amorphous ternary oxide containing gallium and zinc in a mole ratio of 1 to 2, O atom (bonded to 1 Ga and 3 Zn; 3.20 Å from the defect) at an O vacancy (charge +2; the missing O was bonded to 1 Ga and 3 Zn; nearest metals Zn at 2.1 Å, Zn at 2.3 Å, Zn at 2.5 Å, Ga at 3.1 Å and Zn at 3.3 Å)
functional: r²SCAN
remark: not checked against measurements; a learned potential made the glass; includes a lasting rearrangement of the glass; without the cell's charged background, about 0.2 eV higher per unit of positive charge; with the core hole its sign may differ
ΔEB(O 1s, initial state) with respect to the pristine-film O average: 0.22 eV
defect-induced initial-state shift in the O 1s binding energy of the same atom: 0.18 eV

a-InGaZnO (In:Ga:Zn = 2:1:2), O atom (bonded to 2 In, 1 Ga and 1 Zn; 3.18 Å from the defect) at interstitial H (charge -1; as a hydroxyl; nearest metals In at 2.6 Å, Zn at 2.6 Å, Zn at 2.6 Å, In at 2.7 Å and In at 2.8 Å)
functional: r²SCAN
remark: not checked against measurements; a learned potential made the glass; it may ionize in a larger cell; metals trap two of the electrons, and in HSE06 such forms are almost never as stable as charge +1; without the cell's charged background, about 0.2 eV higher per unit of positive charge; with the core hole its sign may differ
ΔEB(O 1s, initial state) with respect to the pristine-film O average: -0.36 eV
defect-induced initial-state shift in the O 1s binding energy of the same atom: 0.00 eV